crystal & space group & system & theory & remark & result \\
\hline
h-ZrRuP & P$\bar{6}$2m & - & HSE06 hybrid DFT & doubtful: the average over energy may be far from the value at the Fermi level itself, and can even change the other way & DOS near E$_{F}$ (about ±0.2 eV) 0.464 states/eV per atom \\
V$_{2}$InC & P6$_{3}$/mmc & - & r2SCAN meta-GGA & - & DOS near E$_{F}$ (about ±0.2 eV) 0.629 states/eV per atom \\
TaWSe$_{3}$Te & P3m1 & - & DFT-LDA & - & DOS near E$_{F}$ (about ±0.2 eV) 0.684 states/eV per atom \\
PtRhB$_{2}$ & I$\bar{4}$m2 & P = 1.5 GPa & r2SCAN meta-GGA & - & DOS near E$_{F}$ (about ±0.2 eV) 0.446 states/eV per atom; mean Fermi velocity ⟨v$_{F}$⟩ 5.079 10⁵ m/s \\
WC-type MoP & - & (11$\bar{2}$0) plane strained biaxially by +3%, remaining dimensions unchanged & DFT-LDA & - & DOS near E$_{F}$ (about ±0.2 eV) 0.408 states/eV per atom; mean Fermi velocity ⟨v$_{F}$⟩ 6.023 10⁵ m/s; strain energy E$_{s}$ 46.37 meV atom⁻¹; average in-plane stress (σ$_{xx}$ + σ$_{yy}$)/2 (tensile > 0) 16.50 GPa \\
Ti$_{2}$Se$_{3}$ & R$\bar{3}$c & (0001) plane strained biaxially by +1%, remaining dimensions unchanged & GGA-PBEsol & - & DOS near E$_{F}$ (about ±0.2 eV) 0.813 states/eV per atom; strain energy E$_{s}$ 2.205 meV atom⁻¹; average in-plane stress (σ$_{xx}$ + σ$_{yy}$)/2 (tensile > 0) 1.762 GPa \\
La$_{2}$Pd$_{2}$PBiO$_{2}$ & P4mm & P = 5 GPa & HSE12s & - & DOS near E$_{F}$ (about ±0.2 eV) 0.335 states/eV per atom \\
Ba$_{2}$Cd$_{3}$AuGe$_{4}$ & C222 & - & HSE06 hybrid DFT & - & DOS near E$_{F}$ (about ±0.2 eV) 0.165 states/eV per atom \\
YZrF$_{6}$ & Fm$\bar{3}$m & under uniaxial strain of +0.5% in the [110] direction & HSE06 hybrid DFT & - & DOS near E$_{F}$ (about ±0.2 eV) 0.511 states/eV per atom; strain energy E$_{s}$ -10.42 meV atom⁻¹; stress along the uniaxial loading direction (positive for tension) -0.176 GPa \\
TiAlGe & P$\bar{6}$2m & - & r2SCAN+SOC & - & DOS near E$_{F}$ (about ±0.2 eV) 0.459 states/eV per atom; max. atomic spin moment m$_{s}$ 0.403 μB; largest magnitude of the atomic orbital moment μ$_{L}$ 0.004 μB \\
V$_{3}$Te & Pm$\bar{3}$m & - & r2SCAN meta-GGA & - & DOS near E$_{F}$ (about ±0.2 eV) 0.825 states/eV per atom; mean Fermi velocity ⟨v$_{F}$⟩ 3.035 10⁵ m/s; free-carrier plasma energy averaged over all directions 4.059 eV; ⟨ρλ⟩ (orientational average) 10.40 10⁻¹⁶ Ω m² \\
CoSn2 & I4/mcm & +3% uniaxial strain along [110] & HSE06 hybrid DFT & - & DOS near E$_{F}$ (about ±0.2 eV) 0.315 states/eV per atom; strain energy E$_{s}$ 9.090 meV atom⁻¹; stress along the uniaxial loading direction (positive for tension) 5.139 GPa \\